Calculated properties

| crystal | symmetry | system | functional | remark | result |
|---|---|---|---|---|---|
| amorphous In-Zn oxide (In:Zn = 1:3) | - | O atom (bonded to 2 In and 2 Zn; 2.87 Å from the defect) at interstitial H (charge -1; as a hydroxyl; nearest metals Zn at 2.6 Å, In at 2.7 Å, In at 2.8 Å, Zn at 2.9 Å and Zn at 2.9 Å) | DFT (r2SCAN) | such values missed their lab check; a learned potential made the glass; it may ionize in a larger cell; metals trap two of the electrons, and in HSE06 such forms are almost never as stable as charge +1; the sign means little, as η is near 1 | ¹⁷O NMR quadrupolar coupling parameter C_Q 2.03 MHz; quadrupolar asymmetry parameter ηQ 0.90 |
| GaAs | F-43m | coherent twin boundary on (111), a rotation twin, under 3% tensile strain along the plane's normal, counting the work against that constant stress, repeated every 34 Å | HSE06 on r2SCAN geometries | not checked against measurements | calculated band gap of the perfect crystal 1.012 eV |